Calculations on Cu2ScAlSe4 in I-42m, no. 121 (+0.5% biaxial strain in the (001) plane) with BLYP yield a computed band gap of 1.06 eV.